Calculated properties

## amorphous Al2O3 film with TiN(001) top and bottom electrodes and 5.2 × 10¹⁴ cm⁻² of extra oxygen, model's 14 O atoms bonded to two Al and one Ti in the amorphous Al2O3 in a stack
PBEsol on r²SCAN geometries results
remark: atoms' shifts narrowly missed their lab check; one small model of the interface; the stack has a lower, rebuilt form; the shift's zero is unsure by a few tenths of an eV
average initial-state O 1s core-level shift relative to the mean line in amorphous Al2O3 3 to 5.5 Å from the metal: 0.54 eV
O 1s ΔBE (initial state, min) vs. the a-Al2O3 average at 3–5.5 Å from the metal: 0.38 eV
highest oxygen 1s core-level binding-energy shift (initial state) from the average over the amorphous Al2O3 region 3 to 5.5 Å from the metal: 0.80 eV

## antipolar orthorhombic Hf0.5Zr0.5O2 (Pbca) with 6.25% of the cations replaced by Ga and 3.12% of the anions by F, zero external stress, random alloy modelled by one Hf15Zr15Ga2O62F2 SQS
HSE06 on r²SCAN+rVV10 geometries results
remark: not checked against measurements
computed bandgap (counting any defect levels): 5.45 eV

## Ta(CH3)3Cl2(ads) → Ta(CH3)3Cl(ads) + Cl(ads) on ε-TaN(10-11) (N termination)
optB88-vdW//rev-vdW-DF2 results
remark: this method puts whole depositions too far uphill
surface reaction energy ΔE, each adsorbate in its own cell: -1.36 eV

## H-terminated Ge(100)-(2×1) (one H per dimer atom), band of the Ge-H stretch of GeH bonded to three Ge (2 modes per cell) at the reacting site before the step Ge-H* + HfCl4 → Ge-HfCl3* + HCl, 1.3 nm² supercell
GGA-PBEsol results
remark: not checked against measurements; rough, from few k-points
IR band intensity per simulation cell (sum over both field directions parallel to the surface): 74 km/mol

## perovskite CaTiO3 with 7 Zr for Ti in 8 formula units, one quasi-random cell, stress-free, space group P-1, pseudocubic axes a ≤ b ≤ c, single domain at 0 K and fixed strain
r²SCAN+rVV10 with PBEsol's Born charges and ε∞ results
remark: not checked against measurements; r2SCAN+rVV10 overestimates undoped CaTiO3's permittivity
effective k value along a over ±1 MV/cm: 71.2
field-induced polarization along a at 1 MV/cm: 6.21 μC cm⁻²
energy-storage density W at E = 1 MV/cm (E ∥ a): 2.96 J/cm³

## gas-phase protolysis Ir(MeCp)(chd) + HCl → Ir(chd)Cl + MeCpH, MeCpH: 1-methylcyclopentadiene, chd: 1,3-cyclohexadiene
r²SCAN-D4//ωB97X-D3(BJ) results
remark: the same calculation in ωB97M-V missed its lab check on activation energies
enthalpic barrier at 298 K from infinitely separated reactants along the singlet reaction path: 91.8 kJ/mol

## SiGe:C (F-43m, N_C = 8.7×10²⁰ cm⁻³, 3.7% of Si sites), ordered alloy, periodically repeated neutral dopants, lattice constants fixed at the undoped r2SCAN values, no SOC
HSE06 on r²SCAN geometries results
remark: not checked against measurements; other states lie between the host-like edges
computed energy gap between the highest occupied and lowest unoccupied bands of the doped cell on the k-point mesh: 0.598 eV

## antipolar o-ZrO2 (001) film (Pbca, freestanding, 6 cation layers thick), planes indexed using lattice constants 10.1, 5.3, 5.1 Å, after adsorption of 2 H2O on each face of the 53 Å² cell
one-shot HSE06 on r²SCAN+rVV10 orbitals and geometries results
remark: not checked against measurements; sensitive to the arrangement of H
ionization potential change ΔI compared with the bare slab (bulk valence band top to vacuum level, both faces averaged): -0.76 eV

## clean Cu(100) surface, reaction BuSH → SBu* + H* (by S-H scission; BuSH = butanethiol), 1.01 nm² surface unit cell
RPBE//r²SCAN+rVV10 results
remark: not checked against measurements
reaction energy from the separated reactants to the adsorbed products, with the surface annealed: -0.73 eV

## HfSi (Pnma), C_Si center
r²SCAN + defect scattering theory results
remark: not checked against measurements; only the initial slope, as a whole at.% may add far less; spin-orbit coupling would change it
isotropic average of the dilute-limit defect resistivity per at.%: 15.5 μΩ cm per at.%
specific residual resistivity along the a axis (dilute limit): 15.8 μΩ cm per at.%
b-axis residual resistivity per atomic percent in the dilute limit: 12.9 μΩ cm per at.%
Δρ0,c per at.% in the dilute limit: 17.7 μΩ cm per at.%

## magnesium-doped HfO2 in the polar Pca2_1 phase, Mg on 3.12% of cation sites with compensating V_O on 1.56% of O sites, (001) film with εxx = εyy = 0% in the film plane, one quasirandom Hf31MgO63 supercell, monodomain, index 1 for the long axis, index 3 for the polarization direction relative to fluorite
r²SCAN results
remark: not checked against measurements
piezoelectric modulus e33: -1.15 C/m²
piezoelectric modulus e31: -1.71 C/m²
piezoelectric modulus e32: -1.42 C/m²
piezoelectric modulus e15: -0.29 C/m²
piezoelectric modulus e24: 0.59 C/m²

## MoH2Cp2 adsorbed on Mo(110) precovered with 1.1 (Cp) per nm², 1.75 nm² surface supercell
RPBE//rev-vdW-DF2 results
remark: the same calculation in rev-vdW-DF2 missed its lab check on clean surfaces; it may split as it lands
ΔE_ads (negative for stable adsorption): -1.82 eV

## gas-phase dissociative electron attachment e⁻ + InMe2(NH3) → InMe(NH3)⁻ (as loosely held pieces) + CH3
CCSD(T)//ωB97X-D3(BJ) results
remark: not checked against measurements
thermodynamic threshold energy at 0 K: 1.27 eV

## metathesis reaction TaI5 + AlH3 → TaHI4 + AlH2I in the gas phase
PBE0-D3(BJ)//ωB97X-D3(BJ) results
remark: not checked against measurements
enthalpy change at 298 K from the separated reactants to the singlet activated complex of step 2 of 2: -112.0 kJ/mol

## β-Si3N4(0001) termination carrying 6.0 NH2 + 6.0 NH per nm², Hf atom (in Cl3Hf; bonded to 3 Cl, and to 4 N of the surface) of the adsorbed product of the step N-H* + HfCl4 → N-HfCl3* + HCl, surface coverage 0.67 nm⁻²
r²SCAN ΔSCF on r²SCAN+rVV10 geometries results
remark: not checked against measurements; the product may have lower forms; less sure for a transition metal in a compound
Hf 4f7/2 CLS in the initial-state approximation, relative to Hf bonded to 4 Cl in an isolated HfCl4 molecule: -2.48 eV

## Al0.75Sc0.25N (wurtzite), La content 16.7% of cation sites, (0001) growth plane, 0% biaxial strain, disorder represented by a single quasi-random Al28Sc12La8N48 supercell
HSE06 on r²SCAN+rVV10 geometries results
remark: this method missed its lab check
computed bandgap (counting any defect levels): 3.28 eV

## atomic Mg incorporated interstitially in silicon-rich a-SiN:H ([H] = 13 at.%), lowest-energy site per supercell, averaged over supercells
r²SCAN results
remark: not checked against measurements; the glass is a bond-switching model
(0/2+) CTL above the VBM: 0.80 eV

## aqueous conversion of [Cu(C3H2O4)(H2O)2]⁻ (T-shaped, singlet, ligand bound by 1 carboxyl O) to [Cu(C3H2O4)(H2O)]⁻ (T-shaped, singlet, ligand bound by 2 carboxyl O), balanced by liquid water; ligand, in any protonation state: malonate
ωB97M-V/SMD//B3LYP-D4 with 12 explicit outer waters and a learned potential's vibrations results
remark: not checked against measurements; unsure by about 10 kJ/mol
ΔG° at 25 °C: 10.0 kJ/mol

## amorphous In-Zn mixed oxide with a molar In-to-Zn ratio of 5:1, O atom (bonded to 4 In; to 3 In without the defect; 3.67 Å from the defect) at interstitial H (charge +1; as a hydroxyl; nearest metals Zn at 2.6 Å, In at 2.7 Å, Zn at 2.8 Å, In at 2.9 Å and In at 3.2 Å)
r²SCAN results
remark: such values missed their lab check; a learned potential made the glass
C_Q(¹⁷O): 3.93 MHz
EFG tensor asymmetry: 0.55

## decomposition of surface-bound Ru(cyclo-CH2CHCHCHCHCH) to adsorbed Ru and adsorbed cyclo-CH2CHCHCHCHCH on ruthenium (10-11)
harmonic transition-state theory on RPBE//rev-vdW-DF2 results
remark: the barrier may be too low, as DFT didn't follow the whole path
base-10 logarithm of the forward reaction rate constant in s⁻¹ at 200 °C: 4.9
base-10 logarithm of the forward reaction rate constant in s⁻¹ at 300 °C: 6.4
base-10 logarithm of the forward reaction rate constant in s⁻¹ at 400 °C: 7.3
log10 of the reverse reaction rate per site in s⁻¹ at unit coverages and 300 °C: 4.7

## superlattice of alternating rutile TiO2 and ZrO2 layers in the (100) orientation, 3 and 3 cation planes in turn, stress-free, space group P2, the ideal rutile cell's axes, single domain at 0 K and fixed strain
GGA-PBEsol results
remark: the same calculation in r2SCAN+rVV10 missed its lab check; the cell is polar, so this may be a frozen ferroelectric's response; undoped rutile TiO2 comes out much too soft
relative permittivity perpendicular to the layers, evaluated between ±1 MV/cm: 45.0
ΔP⊥ at an out-of-plane field of 1 MV/cm: 3.90 μC cm⁻²
energy-storage density W at E = 1 MV/cm (E ⊥ layers): 1.95 J/cm³

## gaseous Et2S, name: diethyl sulfide
ωB97M-V//ωB97X-D3(BJ) results
vertical ionization energy: 8.45 eV
adiabatic ionization energy: 8.31 eV

## bare amorphous InGaZnO4, surface O atom (bonded to Ga and In, and to Si of the adsorbate; 0.1 Å below the adsorbate-free surface's top heavy atom) beside intact adsorbed trisilylamine, coverage 0.86 per nm²
r²SCAN+rVV10 results
remark: one small patch, and a learned potential made the glass; at best metastable, as a reacted form is lower
r(O-Ga): 1.84 Å
r(O-In): 2.10 Å
d(O–Si_ads): 1.79 Å

## substrate-free HfO2 film with a thickness of 8 cation layers, cut parallel to the (110) plane of the polar Pca21 crystal, polar c axis, -3% in-plane biaxial strain, unpassivated
r²SCAN+rVV10 results
remark: not checked against measurements; it may have no barrier to the lower form; only metastable
average bond length of 2-fold coordinated surface O: 2.01 Å
average Bader charge of 2-fold coordinated surface O: -1.27 e
average bond length of 3-fold coordinated surface O: 2.07 Å
average Bader charge of 3-fold coordinated surface O: -1.30 e